First-principles data

Co₂Ge₃S₈ (P4̄) by HSE06 hybrid DFT -> calculated smallest direct gap 2.75 eV
Li₂RuNbO₆ (lithium ruthenium niobium oxide) (R3), (101̄0) slab by r2SCAN meta-GGA (remark: may be polar) -> surface energy σ 1.3 J m-2
Mg₄NiO₅ (magnesium nickel oxide) (I4/m) by r2SCAN meta-GGA -> calculated energy gap 3.3 eV
Ba₂Sc₂Se₅ (barium scandium selenide) (Cmcm) by r2SCAN meta-GGA -> average volume per atom 29 Å^3/atom
KLaTe2 (R-3m) by SCAN -> formation enthalpy -1.7 eV atom⁻¹
Mn2HSBr (I4mm) by r2SCAN+rVV10 -> modulus of rigidity 13 GPa, E 35 GPa
rocksalt magnesium selenide, type: zinc blende by the RPA on a second structure type (on r2SCAN's orbitals) -> RPA relative energy of the zinc-blende phase 11 meV per atom, absolute RPA energy difference from the zinc-blende structure 11 meV per atom
Sc3ZrCo3Pd4Sn4 (R3m) by r2SCAN meta-GGA -> average volume per atom 17 Å^3/atom
Re₄OsC (rhenium osmium carbide) (P6̄m2) by r2SCAN meta-GGA -> average volume per atom 13 Å^3/atom
inverse trirutile Cr₂WO₆ by r2SCAN meta-GGA -> magnetization μ_0M (r2SCAN) 0.00 T
NiVF₄ (nickel vanadium fluoride) (P2/c) by r2SCAN+U -> average volume per atom 12 Å^3/atom
Y₅Si₂ (yttrium silicide) (Pnma) by r2SCAN meta-GGA (remark: the magnetic order is undecided) -> net spin moment 0.2 μB/atom
Ca₂Mg₃CdNiS₇ (R3m) by r2SCAN meta-GGA -> mass density 3.44 g cm⁻³, cohesive energy of the solid 4.09 eV atom⁻¹
Cu₃SiO₅ (C2) by r2SCAN meta-GGA -> average volume per atom 12 Å^3/atom
scandium(III) telluride (Sc₂Te₃) (P2₁/m) by r2SCAN+rVV10 -> mass density 5.23 g cm⁻³, cohesive energy of the solid 4.60 eV atom⁻¹; vs experiment: Sc2Te3 (phase not stated): density 5.29 g/cm³, cohesive energy 4.38 eV per atom (heats of formation)
Ti4O3N2 (Pmmm) by r2SCAN meta-GGA -> formation enthalpy -2.6 eV atom⁻¹
Zr₂W₃B₃ (zirconium tungsten boride) (P4/mbm) by r2SCAN meta-GGA -> average volume per atom 13 Å^3/atom
scheelite-type yttrium orthovanadate (I4₁/a) by HSE06 hybrid DFT -> calculated energy gap 4.4 eV; vs experiment: YVO4 (I41/amd): band gap 3.5 eV
Li₂MnGaN₄ (lithium manganese gallium nitride) (I4̄) by r2SCANh -> formation enthalpy -0.1 eV atom⁻¹
FeSi₃ (iron silicide) (C2/c) by r2SCAN meta-GGA -> formation enthalpy -0.1 eV atom⁻¹
Ag₃Sn₆As (silver tin arsenide) (P2₁/m) by r2SCAN meta-GGA -> net spin moment 0.0 μB/atom
Th2IrH3O2 (I4mm) by r2SCAN+rVV10 -> K0 155 GPa
intermetallic Fe₄Ir (I4/m), (120) slab by r2SCAN meta-GGA -> surface energy σ 2.7 J m-2
BiCuNi₂O₆ (bismuth copper nickel oxide) (P2₁/c) by r2SCAN+U+rVV10 -> mass density 7.55 g cm⁻³, decomposition energy (negative if stable) 87 meV per atom